compound	space group	case	observed	method	remark	result
NiAl (nickel monoaluminide)	-	(110) slab, thickness ≈ 12 Å, Fe substituted for the outermost Al	-	GGA-PBE	-	calculated band gap 0.00 eV
Si (silicon)	#96	-	Si (Fd-3m): band gap = 1.11 eV (298 K)	GFN1-xTB (tight binding)	-	calculated band gap 0.73 eV
MnTe2Zn	#164	(10-10) facet, film thickness 7.1 Å	-	DFT-LDA	doubtful: it includes the strain energy of another functional's geometry	surface energy 0.50 J/m²
PdPtSTe	#160	nanosheet, 4-layer slab	-	optB88-vdW	doubtful	work function 5.63 eV
MoS4W	#187	Fe(Mo) defect, 1-in-4 replacement	-	PBE+D3(BJ)	doubtful	net spin moment of the cell 2.003 μB
CuGeHf	#139	(001) facet, film thickness 20.0 Å	-	revPBE	doubtful: it includes the strain energy of another functional's geometry	surface energy 1.66 J/m²
Sb4SeTe5	C2/m	(010) surface, 4.2 Å film	-	revPBE	doubtful: it includes the strain energy of another functional's geometry	surface energy 0.14 J/m²
2H-WS2	P63/mmc	sheet, 4 layers	-	rev-vdW-DF2	-	cleavage energy 0.39 J/m²
C2PbSi	#156	neutral V(Pb) defect (site 2 of 3), vs. pure elements, 36 atoms/cell	-	WC	doubtful: it includes the strain energy of another functional's geometry	formation energy 3.33 eV
HfS2 (hafnium disulfide)	#186	nanosheet, 1-layer	-	r2SCAN+rVV10	-	electron affinity 5.13 eV
Sn2SSe	Amm2	sheet, 2 layers	-	r2SCAN+rVV10	doubtful	ionization potential 4.51 eV
cubic magnesium germanide	-	In(Ge) defect, 1-in-8 replacement	-	RPBE	-	calculated gap between filled and empty levels 0.000 eV
Co4MoSi4V3	#215	-	-	GGA-PBE	-	energy of mixing from VCoSi and MoCoSi in the F-43m structure -9.398 meV/atom
N3NbTi2	#139	Ta(Nb) defect, 1-in-5 replacement	-	GGA-PBEsol	-	lattice constant a 3.025 Å; lattice constant c 12.79 Å; mean distance from the doped site to its 6 nearest neighbours 2.117 Å; change in volume per atom 0.062 %
C2GaV	#160	(11-20) facet, film thickness 4.9 Å	-	GGA-PBEsol	-	work function 4.12 eV
Sb2Se2Te	-	sheet	-	GGA-PBE	-	electron affinity 4.76 eV
HfS4Sn	-	nanosheet	-	HSE	-	electron affinity 6.13 eV
CsCl-type FeV	-	(110) facet, film thickness 6.0 Å	-	DFT-LDA	-	calculated band gap 0.00 eV
AlInSb2	#156	(11-20) facet, film thickness 4.5 Å	-	HSE06@PBE	-	electron affinity 3.50 eV
GeSb2Se2Te2	#160	-	-	r2SCAN+rVV10	-	calculated band gap 0.44 eV
GaAlO3	R32	neutral O vacancy (site 2 of 2), 40-atom cell, from the pure elements	-	GGA-PBEsol	-	formation energy 6.30 eV
ZrTi2SnTe8	P2/m	sheet, 1 layer	-	DFT-LDA	-	work function 5.21 eV
Ge	P43212	(001) surface, 10.5 Å film, hydrogen-capped	-	DFT-LDA	-	ionization potential 4.73 eV
Cd5S3Se2	#8	neutral V(Se) defect (site 2 of 2), vs. pure elements, 30 atoms/cell	-	PBE+D3(BJ)	doubtful: it includes the strain energy of another functional's geometry	formation energy 2.88 eV